Computed values

According to TASK, the oxygen-vacancy–hydrogen complex near the interface of SiO2-capped polar GaN (GaN(000-1)/a-SiO2, N face, interface 2, distance 1.4 Å into a-SiO2) (remark: one site in one model; a metastable level in HSE06; the passivant doesn't stay bonded at the defect; a nearby site is lower; a lower state of another sort isn't counted; includes a wider rearrangement of the stack; the same calculation in HSE06 missed its lab check) has a transition level above valence band of GaN (+3/+2) of 2.11 eV.